Calculated properties

BiSbGa2O6 in No. 8 / r2SCAN (remark: doubtful: the cell and its end members may not have kept one structure) / energy of mixing ΔE_mix (reference states: BiGaO3 and SbGaO3, both in space group Cm) 7.143 meV/atom